Crystal & Symmetry & Case & Functional & Remark & Result \\
\hline
rhombohedral BaTiO$_3$ & - & oxygen-site bromine (Br$_{\mathrm{O}}$) & r²SCAN & - & net atomic charge of Br from Bader analysis, defect charge state +1 -0.62 e \\
Al7 B1 N8 & Cm, monoclinic & nitrogen-site bromine (Br$_{\mathrm{N}}$), ordered alloy, substitution at a 2a site surrounded by 1 boron and 3 aluminum atoms, on average 1.83 Å away & r²SCAN & this charge state isn't settled; may be far off, from a poor partition & net atomic charge of Br from Bader analysis, defect charge state +2 -0.91 e; net atomic charge of Br from Bader analysis, defect charge state 0 -0.98 e; net atomic charge of Br from Bader analysis, defect charge state -2 -0.95 e \\